DFT results

## VFe [Pm-3m]
PET-OMat-S (machine-learned potential) results
formation energy per atom: -0.13 eV per atom

## Mg3HgS4 (magnesium mercury sulfide) [Cmmm]
PET-OMat-S (machine-learned potential) results
modulus of rigidity (Hill average): 25.35 GPa
polycrystalline Young's modulus (Hill): 68.15 GPa
Poisson's ratio (Hill): 0.344
v_L (polycrystal): 4.928 km s⁻¹
aggregate shear-wave velocity V_S: 2.403 km s⁻¹
Debye temperature derived from elastic moduli: 301.2 K